DFT results

revPBE0 run on Sn₄Ge₄SeSTe₆ in Pm, No. 6 (remark: doubtful: it includes the strain energy of another functional's geometry) finished: energy of mixing from Sn2Ge2STe3 and Sn2Ge2SeTe3 in the R3m structure = -0.832 meV/atom